DFT results

Crystal; Space group; Case; Functional; Calculated VBM–CBM gap [eV]
monoclinic TiHfTe4; P2/m; isolated sheet, 1L; r²SCAN; 0.0
Sc3MoN4; P2/c; (110) surface, 7.9 Å film; HSE12; 0.7